Simulation summary

Compound  Space group  Theory  Result
Ag6InBi  P-6m2  r2SCAN  Ag 4d partial density of states at the Fermi level per eV per Ag atom 0.044; In 5s partial density of states at the Fermi level per eV per In atom 0.076; In 5p partial density of states at the Fermi level per eV per In atom 0.59; Bi 6s partial density of states at the Fermi level per eV per Bi atom 0.033; Bi 6p partial density of states at the Fermi level per eV per Bi atom 0.53
Ti₂FePdBi₂  I4̄2d  r2SCAN  E_above_hull 46 meV/atom; cohesive energy E_c 4.04 eV/atom; mass per unit volume 9.38 g/cm³; ΔH_f (incl. SOC) -0.207 eV/atom